Simulation summary

Crystal & Case & Functional & Remark & Result \\
\hline
gaseous ZrHF & name: fluorohydridozirconium & B2GP-PLYP-D3(BJ)//ωB97X-D3(BJ) & not checked against measurements & ionisation energy (vertical) 7.12 eV; adiabatic ionisation energy 7.02 eV \\
gaseous LaMe3 & name: trimethyllanthanum & PBE0-D3(BJ)//ωB97X-D3(BJ) & not checked against measurements & ionisation energy (vertical) 7.85 eV; adiabatic ionisation energy 7.22 eV; EA_vert 0.67 eV; AEA 0.69 eV; VDE of the anion 0.77 eV \\
gaseous InBr2 & name: indium dibromide & PBE0-D3(BJ)//ωB97X-D3(BJ) & not checked against measurements & ionisation energy (vertical) 8.70 eV; adiabatic ionisation energy 7.84 eV; EA_vert 2.62 eV; AEA 3.21 eV; VDE of the anion 3.54 eV \\
gaseous AsClBr & name: bromochloroarsenic & r²SCAN-D4//ωB97X-D3(BJ) & not checked against measurements & ionisation energy (vertical) 8.60 eV; adiabatic ionisation energy 8.52 eV; EA_vert 1.46 eV \\